Computed values

crystal & space group & theory & remark & result & experiment \\
\hline
Na₂PmPuTe₄ & P2/m, #10 & r2SCAN+rVV10 shifted to the HSE06 gap & 4f levels left out & theoretical onset energy in excess of the band gap E_g 0.20 eV; lowest photon energy with direct absorption coefficient α_dir ≥ 10 μm⁻¹ 2.59 eV; optical absorption coefficient for vertical transitions at a wavelength of 589 nm 4.3 per μm; η_max of an ideal 0.5 μm thick solar cell (direct transitions only) 22.1 % & - \\
Cu₂HfSeS₂ & C2/m, #12 & HSE06 & - & theoretical VBM–CBM gap 1.52 eV & - \\
HfTiAl₆ & P4/mmm, #123 & r2SCAN & - & V_zz at the Hf nucleus 0.83 ×10²¹ V/m²; Hf quadrupolar asymmetry parameter η_Q 0.00; absolute value of the nuclear quadrupole coupling constant of hafnium 68.0 MHz; highest Hf NQR frequency 14.6 MHz; V_zz at the Ti nucleus -0.07 ×10²¹ V/m²; Ti quadrupolar asymmetry parameter η_Q 0.00 & - \\
Rb2SmHoTe4 & P2/m & r2SCAN+rVV10 & - & hole effective mass along the b axis 0.38 m0; a-axis hole mass m_h,a 0.38 m0; m_h* (⊥ ab plane) 2.5 m0 & - \\
C12H18N4NiO3 & P-1 & r2SCAN+rVV10 & - & number of 2p electrons per carbon atom in filled states 2.7; C 2p-band center vs. VBM (occupied states) -5.78 eV; number of 2p electrons per oxygen atom in filled states 4.8; O 2p-band center vs. VBM (occupied states) -3.76 eV & - \\
Rb₂CdO₂ & Pbcn, #60 & r2SCAN shifted to the HSE06 gap & - & index of refraction along a at a wavelength of 589 nm 1.86; real part of the refractive index for E ∥ b at 589 nm 1.90; refractive index n in the crystallographic c direction at λ = 589 nm 1.98 & - \\
CsRb₂MoCl₈ & P2/m, #10 & r2SCAN+U+rVV10 & - & ΔH_f -1.63 eV atom⁻¹ & - \\
Fe₃RuRh₁₂ & P4/mmm, #123 & r2SCAN & - & average Bader charge of Fe 0.78 e; average Bader charge of Ru 0.25 e; average Bader charge of Rh -0.21 e & - \\
C₇H₇LiO₄ & P2₁/c, #14 & r2SCAN+rVV10 & - & number of 1s electrons per hydrogen atom in filled states 0.6; H 1s-band center vs. VBM (occupied states) -6.27 eV; number of 2p electrons per carbon atom in filled states 2.7; C 2p-band center vs. VBM (occupied states) -4.78 eV; number of 2p electrons per oxygen atom in filled states 4.8; O 2p-band center vs. VBM (occupied states) -4.11 eV & - \\
PtZnSi & Pnma, #62 & r2SCAN & - & maximum ρλ over the transport axes 24.9 ×10⁻¹⁶ Ω m² & - \\
CeGa₂Al₂ & I4/mmm, #139 & r2SCAN & - & Ce local moment 1.04 Bohr magnetons & ordered moment = 1.18 μB (ThCr2Si2 type, for Ce, neutron diffraction) \\
Ta4AuC3 & P63/mmc & r2SCAN & - & number of 5d electrons per tantalum atom in filled states 3.8; normalized first moment of the occupied Ta 5d projected density of states about E_F -4.25 eV; number of 5d electrons per gold atom in filled states 9.5; normalized first moment of the occupied Au 5d projected density of states about E_F -4.97 eV; number of 2p electrons per carbon atom in filled states 3.4; normalized first moment of the occupied C 2p projected density of states about E_F -5.11 eV & - \\